DFT results

r2SCAN run on KCs5AsI3 (No. 11) finished: heat of formation = -1.23 eV per atom
r2SCAN run on TaRhCu (Imm2) finished: heat of formation = -0.34 eV per atom